Simulation summary

CaF2 [No. 225], interstitial nitrogen (N_i) by DD-RSH-CAM (remark: a lower state may be missing; the guest may have taken a host atom's site; a further charge may be stable; this method missed its lab check) -> lowest stable charge -3 e
alpha-quartz GeO2 [P3121], N on O's site, charge +1, spin 1, about C1 symmetry by PBEsol on HSE06 geometries (remark: a lower, rearranged state exists) -> net spin on all the Ge atoms 0.00 electrons, net spin on all the N atoms 1.69 electrons, net spin on all the O atoms 0.32 electrons
amorphous In-Ga-Zn oxide (In:Ga:Zn = 1:2:1), O atom (neighbours Ga at 1.88 Å (which has 4 O), Zn at 2.01 Å (4 O), In at 2.16 Å (5 O), In at 2.49 Å (7 O)), defect-free, quenched sample 2, 1 eV broadening, energy scale calibrated to ZnO's measured peak by r²SCAN with a full core hole (remark: not checked against measurements; a learned potential made the glass) -> peak cross-section of the O K-edge absorption (1st of 2 peaks) 1.29 Mb, peak cross-section of the O K-edge absorption (2nd of 2 peaks) 0.33 Mb
vanadium–hafnium neutral-atom pair in isolation, classical trajectories on the repulsive branch of the lowest potential curve found, at the stated c.m. energy by scalar-relativistic ωB97M-V (remark: not checked against measurements) -> momentum-transfer cross section (at 100 eV) 3.92 Å², momentum-transfer cross section (at 300 eV) 2.55 Å², momentum-transfer cross section (at 1000 eV) 1.47 Å², momentum-transfer cross section (at 3000 eV) 0.792 Å²
a-In–Ga–Zn–O with cation ratio In:Ga:Zn = 2:3:1, In atom (with a share of the trapped electrons; neighbours O at 2.19, 2.21, 2.22 and 2.33 Å; nearest metal In at 3.25 Å; 2.2 Å from the defect) at an O vacancy (charge 0; the missing O was bonded to 2 In and 1 Ga; nearest metals In at 2.2 Å, In at 2.3 Å, Ga at 2.9 Å, In at 3.0 Å and Zn at 3.4 Å) by r²SCAN (remark: not checked against measurements; a learned potential made the glass; it may ionize in a larger cell; with the core hole its sign may differ) -> initial-state In 1s binding-energy shift (relative to its element's mean in the defect-free film) 0.17 eV, initial-state In 1s binding-energy shift (relative to the same atom without the defect) -0.29 eV
monoclinic (P21/c) HfO2 with Fe on 12.5% of the cation sites and compensating vacancies on 3.12% of the O sites, stress-free, one quasi-random Hf28Fe4O62 cell by r²SCAN (remark: not checked against measurements) -> mean optical permittivity 4.70
4H-SiC (P63mc) doped with boron to 3.0×10²¹ cm⁻³ (6.25% of the carbon sites), charge-neutral periodic doping, quasicubic site bonded to 4 silicon atoms, cell fixed to the undoped r2SCAN lattice, dopant site symmetry 3m, no spin-orbit interaction by TASK on r²SCAN geometries (remark: not checked against measurements; another form is close in energy, and other methods may prefer it; its carriers are neither clearly free nor bound) -> shift of the conduction band edge on doping (aligned at the host's cores) 0.154 eV, spectral weight kept by the conduction band edge 98 %, share of the conduction band edge on B 1.9 %, spin splitting of the conduction band edge (minority minus majority) 0.017 eV
polar orthorhombic ZrO2 with both Sn substitution (3.12% of cation sites) and uncompensated O-site vacancies (1.56% of O sites), 0 GPa, Zr31SnO63 quasirandom supercell, single configuration by r²SCAN+rVV10 (remark: not checked against measurements) -> calculated band gap (counting any defect levels) 2.92 eV
interstitial Ru in amorphous Ru50Ti50, initially placed in the largest voids and relaxed, averaged over sites by PBEsol on r²SCAN geometries (remark: not checked against measurements; a learned potential made the glass; the glass settled further at some sites) -> solution energy (against bulk Ru) -0.32 eV
HCHO* → CH2* + O* on Pt(111) by r²SCAN+rVV10//rev-vdW-DF2 (remark: the same calculation in rev-vdW-DF2 missed its lab check) -> activation barrier from the adsorbed reactant 1.54 eV, energy of the transition state relative to the gas-phase reactant 0.50 eV
the gas-phase reaction Zr(NMe2)3(StBu) → Zr(NMe2)3(SH) + Me2C=CH2 by CCSD(T)//PBE0-D3(BJ) (remark: not checked against measurements) -> reaction enthalpy at 298 K 66.1 kJ/mol
bare Mo(110) as against amorphous SiO2 with 4.1 × 10¹⁴ OH/cm², initial uptake of Mo(CO)6 after the inhibitor (dimethylamino)trimethylsilane (100 Pa; a full layer wherever it stays), p_precursor = 10 Pa by transition-state theory on r²SCAN+rVV10 (no better than guessing on published processes) (remark: this method missed its lab check on sticking probabilities; first steps on ideal surfaces, not a film's selectivity; one patch of a glass that a learned potential made; the slab has a lower form; this approach missed its lab check on selectivity; uptake on Mo(110) is rough; uptake on SiO2 is rough) -> log10 of the uptake rate on Mo(110) over that on SiO2 (150 °C) 15.2, log10 of the uptake rate on Mo(110) over that on SiO2 (250 °C) 12.0
a-In–Ga–Zn–O with cation ratio In:Ga:Zn = 5:1:6, O atom (bonded to 2 In and 1 Zn; 2.67 Å from the defect) at interstitial H (charge -1; as H on metal; nearest metals In at 1.8 Å, Zn at 2.2 Å, Zn at 2.5 Å, Zn at 3.2 Å and In at 3.3 Å) by r²SCAN (remark: such values missed their lab check; a learned potential made the glass; usually not the lowest form at this charge) -> quadrupole coupling C_Q of ¹⁷O 4.35 MHz, field-gradient asymmetry η 0.49
reaction Mo(acac)3(g) + 3/2 SiH(CH3)3(g) → Mo(s) + 3 CH3CHCHC(CH3)O(g) + 3/2 SiH2(CH3)2(g) + 3/2 CO2(g), acac: acetylacetonate by RPBE//rev-vdW-DF2 (remark: this method missed its lab check, putting depositions too far uphill) -> electronic reaction energy 2.10 eV, reaction free energy with each gas at 1 bar (200 °C) -1.01 eV, reaction free energy with each gas at 1 bar (300 °C) -1.60 eV, reaction free energy with each gas at 1 bar (400 °C) -2.19 eV
reaction cyclo[C(CH2CH3)(SiH3)CHCHCHCH]* → cyclo[C(CH2CH3)(SiH2)CHCHCHCH]* + H* on Si-terminated NiSi2(111) by rev-vdW-DF2 -> Si-H distance in the transition state (breaking bond) 1.80 Å, magnitude of the transition state's imaginary frequency (rigid slab) 698 cm-1, net Bader charge on the adsorbate in the transition state -0.20 e, zero-point correction to the forward barrier -0.07 eV
TaH* + H* → Ta* + H2* on TaSi2 (10-12), Si-terminated surface by harmonic transition-state theory on r²SCAN+rVV10//rev-vdW-DF2 (remark: the same calculation in rev-vdW-DF2 missed its lab check on barriers; the surface itself rearranges) -> log10 of the forward rate constant in s⁻¹ (200 °C, per site at unit coverages) -0.6, log10 of the forward rate constant in s⁻¹ (300 °C, per site at unit coverages) 1.8, log10 of the forward rate constant in s⁻¹ (400 °C, per site at unit coverages) 3.5